Task: estimate the r2SCAN result for indium at the silicon position in zircon-type ZrSiO4 (remark: this charge state isn't settled).
Answer: distance from the In atom to its nearest neighbour, O (charge +3) 1.96 Å, displacement of the In atom from the lattice site (charge +3) 1.68 Å, distance from the In atom to its nearest neighbour, O (charge +2) 1.92 Å, displacement of the In atom from the lattice site (charge +2) 1.40 Å, distance from the In atom to its nearest neighbour, O (charge -1) 1.93 Å and displacement of the In atom from the lattice site (charge -1) 0.02 Å